According to r2SCAN meta-GGA, a neutral missing nickel atom in AlNiTi2 (#123) (supercell size: 32 atoms) has a density of states within about 0.4 eV of the Fermi energy of 1.031 states/eV per atom.

At the r2SCAN meta-GGA level, a neutral missing tantalum atom (next to 4 Al, 4 Ru and 4 Ta) in AlRu2Ta3 (#123) (supercell size: 24 atoms) shows an average outward breathing displacement of the defect's nearest neighbours of -0.012 Å and a maximum atomic displacement in the host lattice of 0.108 Å.